r2SCAN+rVV10 gives an F atom (bonded to Hf of the surface) of reacted SF4 (split into F3S (with no bond to the surface) and F (on Hf)) on fluorinated monoclinic HfO2(-111), with 18.3 F per nm² (coverage 0.76 per nm²) (remark: the surface is metastable, as it has a lower form; other products may be lower) a bond length between adsorbate F and surface Hf of 2.04 angstrom and a height above the topmost non-hydrogen atom of the adsorbate-free surface of -0.1 angstrom.